First-principles data

Compound & Symmetry & System & Theory & Remark & Result \\
\hline
monoclinic hafnium oxide & P2$_{1}$/c & vacant hafnium site, total spin moment of 1 μB in the -1 charge state and 0 μB in the -2 charge state, with a metastable structure in the -2 charge state & DD-r²SCAN & one charge is never the lowest (negative U); such values missed their lab check & vertical emission energy for radiative electron capture at charge state -1 1.68 eV; vertical optical ionization energy, electron to the conduction band, initial charge state -2 5.52 eV \\
4H-silicon carbide & P6$_{3}$mc & carbon divacancy (Vac$_{\mathrm{C}}$–Vac$_{\mathrm{C}}$), C(h) and C(k) sites, total magnetization 0 μ_B (q = +2) and 1 μ_B (q = +1) & HISS & such values missed their lab check & vertical emission energy for radiative electron capture at charge state +2 1.47 eV; vertical optical ionization energy, electron to the conduction band, initial charge state +1 2.68 eV; vertical emission energy for recombination of a valence band hole with the defect in charge state +1 1.00 eV; vertical absorption energy for exciting a valence band electron to the defect at charge +2 2.21 eV \\